r2SCAN meta-GGA run on Li2MnI5 (space group Cm), neutral I-site vacancy (site 1 of 4), 32-atom cell finished: mean outward relaxation of the nearest neighbours around the defect = 1.162 Å, largest displacement magnitude among host-lattice atoms = 1.371 Å
r2SCAN meta-GGA run on Au5Ag6Ga (space group C2/m), neutral antisite Ag on the Au sublattice (next to 6 Ag, 4 Au and 2 Ga), 36-atom cell finished: mean outward relaxation of the nearest neighbours around the defect = -0.003 Å, largest displacement magnitude among host-lattice atoms = 0.058 Å
r2SCAN meta-GGA run on MgZn2S3 (space group P31m), neutral S-site vacancy (next to 2 Mg and 2 Zn), 36-atom cell finished: mean outward relaxation of the nearest neighbours around the defect = -0.320 Å, largest displacement magnitude among host-lattice atoms = 0.527 Å
r2SCAN meta-GGA run on TaNbAsP (space group Pc), neutral antisite Nb on the Ta sublattice (site 2 of 2), 32-atom cell finished: mean outward relaxation of the nearest neighbours around the defect = 0.003 Å, largest displacement magnitude among host-lattice atoms = 0.009 Å
r2SCAN meta-GGA run on Ti2Pt9In (space group P4/mmm), neutral Pt vacancy (site 4 of 4), 24-atom cell finished: mean outward relaxation of the nearest neighbours around the defect = -0.041 Å, largest displacement magnitude among host-lattice atoms = 0.193 Å
r2SCAN meta-GGA run on Au4In2Sb (space group P21/m), neutral Au-site vacancy (8-fold site), 28-atom cell finished: mean outward relaxation of the nearest neighbours around the defect = -0.013 Å, largest displacement magnitude among host-lattice atoms = 0.285 Å
r²SCAN+D3(BJ) run on Pt2BiSe3 (space group R-3m), neutral Bi-site vacancy, 48-atom cell finished: mean outward relaxation of the nearest neighbours around the defect = -0.018 Å, largest displacement magnitude among host-lattice atoms = 0.083 Å
r2SCAN meta-GGA run on WMoSi2 (space group P4mm), neutral antisite Mo on the W sublattice, 32-atom cell finished: mean outward relaxation of the nearest neighbours around the defect = -0.001 Å, largest displacement magnitude among host-lattice atoms = 0.006 Å
rVV10 run on HBiSe2O6 (space group Cmc21), neutral antisite Bi on the Se sublattice (site 2 of 2), 60-atom cell finished: mean outward relaxation of the nearest neighbours around the defect = 0.146 Å, largest displacement magnitude among host-lattice atoms = 0.505 Å
r2SCAN meta-GGA run on La8AsSe4S3 (space group R-3m), neutral La-site vacancy (next to 3 S and 3 Se), 32-atom cell finished: mean outward relaxation of the nearest neighbours around the defect = 0.066 Å, largest displacement magnitude among host-lattice atoms = 0.132 Å
r2SCAN meta-GGA run on Au8Cu (space group I4/mmm), neutral antisite Cu on the Au sublattice (next to 10 Au and 2 Cu), 27-atom cell finished: mean outward relaxation of the nearest neighbours around the defect = -0.052 Å, largest displacement magnitude among host-lattice atoms = 0.151 Å
r2SCAN meta-GGA run on Zn4Se3Te (space group I-42m), neutral antisite Zn on the Te sublattice, 32-atom cell finished: mean outward relaxation of the nearest neighbours around the defect = -0.058 Å, largest displacement magnitude among host-lattice atoms = 0.061 Å
r2SCAN meta-GGA run on Hf2TaGe6 (space group C222), neutral Hf-site vacancy, 36-atom cell finished: mean outward relaxation of the nearest neighbours around the defect = -0.053 Å, largest displacement magnitude among host-lattice atoms = 0.155 Å
r²SCAN+D3(BJ) run on AlBrI2 (space group Cm), neutral I-site vacancy (2-fold site), 36-atom cell finished: mean outward relaxation of the nearest neighbours around the defect = 1.128 Å, largest displacement magnitude among host-lattice atoms = 1.137 Å
r2SCAN meta-GGA run on NbVC (space group C2/m), neutral Nb-on-V antisite, 36-atom cell finished: mean outward relaxation of the nearest neighbours around the defect = 0.044 Å, largest displacement magnitude among host-lattice atoms = 0.067 Å
r2SCAN meta-GGA run on NiAgAl3 (space group R3m), neutral antisite Ni on the Al sublattice (next to 3 Ni), 35-atom cell (remark: doubtful: a label or description may not fit the structure that was computed) finished: mean outward relaxation of the nearest neighbours around the defect = -0.108 Å
DFT (PBEsol) run on La2NiGaO6 (space group C2/m), neutral Ga-site vacancy, 40-atom cell finished: mean outward relaxation of the nearest neighbours around the defect = 0.097 Å, largest displacement magnitude among host-lattice atoms = 0.268 Å
r2SCAN meta-GGA run on Pd5HgP (space group P4/mmm), neutral Hg-site vacancy, 28-atom cell finished: mean outward relaxation of the nearest neighbours around the defect = -0.042 Å, largest displacement magnitude among host-lattice atoms = 0.113 Å
r2SCAN meta-GGA run on Fe13Ga9 (space group C2/m), neutral Fe-site vacancy (site 4 of 6), 44-atom cell finished: mean outward relaxation of the nearest neighbours around the defect = 0.009 Å, largest displacement magnitude among host-lattice atoms = 0.446 Å
r²SCAN+D3(BJ) run on In3Ga5Se4S4 (space group P1), neutral Se-site vacancy (site 1 of 4), 32-atom cell finished: mean outward relaxation of the nearest neighbours around the defect = -0.173 Å, largest displacement magnitude among host-lattice atoms = 0.451 Å
r2SCAN meta-GGA run on MgIn7 (space group Fm-3m), neutral antisite Mg on the In sublattice (next to 12 In), 32-atom cell finished: mean outward relaxation of the nearest neighbours around the defect = -0.039 Å, largest displacement magnitude among host-lattice atoms = 0.039 Å
r2SCAN meta-GGA run on Sc4CNSe2 (space group P2/m), neutral antisite N on the C sublattice, 32-atom cell finished: mean outward relaxation of the nearest neighbours around the defect = -0.003 Å, largest displacement magnitude among host-lattice atoms = 0.022 Å
r2SCAN meta-GGA run on Li2ScMnSe4 (space group P2/m), neutral Mn-site vacancy, 32-atom cell finished: mean outward relaxation of the nearest neighbours around the defect = 0.209 Å, largest displacement magnitude among host-lattice atoms = 0.265 Å
r2SCAN meta-GGA run on CaLa2Cu4Si4 (space group Immm), neutral La-site vacancy, 33-atom cell finished: mean outward relaxation of the nearest neighbours around the defect = -0.012 Å, largest displacement magnitude among host-lattice atoms = 0.089 Å
r2SCAN meta-GGA run on WRhPt14 (space group P4/mmm), neutral antisite Rh on the Pt sublattice (site 5 of 5), 32-atom cell finished: mean outward relaxation of the nearest neighbours around the defect = -0.018 Å, largest displacement magnitude among host-lattice atoms = 0.045 Å
DFT (PBEsol) run on Ge7S3Se2Te2 (space group Cm), neutral antisite Se on the Te sublattice (site 2 of 2), 42-atom cell finished: mean outward relaxation of the nearest neighbours around the defect = -0.089 Å, largest displacement magnitude among host-lattice atoms = 0.192 Å
r2SCAN meta-GGA run on RbK3Au2P2 (space group Pm), neutral antisite Au on the Rb sublattice, 32-atom cell finished: mean outward relaxation of the nearest neighbours around the defect = -0.130 Å, largest displacement magnitude among host-lattice atoms = 0.964 Å
r2SCAN meta-GGA run on RhAsP (space group P1), neutral P-site vacancy (site 2 of 2), 36-atom cell finished: mean outward relaxation of the nearest neighbours around the defect = -0.020 Å, largest displacement magnitude among host-lattice atoms = 0.242 Å
DFT (PBEsol) run on In3AlP4 (space group I-42m), neutral In-site vacancy (site 2 of 2), 32-atom cell finished: mean outward relaxation of the nearest neighbours around the defect = 0.025 Å, largest displacement magnitude among host-lattice atoms = 0.109 Å
r2SCAN meta-GGA run on YTaN2O (space group Pmc21), neutral Y-site vacancy, 40-atom cell finished: mean outward relaxation of the nearest neighbours around the defect = 0.192 Å, largest displacement magnitude among host-lattice atoms = 0.631 Å
HSE06 hybrid DFT run on Pb8S4Se3Te (space group P-1), neutral antisite Te on the Pb sublattice (site 1 of 4), 32-atom cell finished: mean outward relaxation of the nearest neighbours around the defect = 0.033 Å, largest displacement magnitude among host-lattice atoms = 0.472 Å
r2SCAN meta-GGA run on MgY2Pd3Al4 (space group P-4m2), neutral Al-site vacancy (site 3 of 3), 30-atom cell finished: mean outward relaxation of the nearest neighbours around the defect = -0.177 Å, largest displacement magnitude among host-lattice atoms = 0.657 Å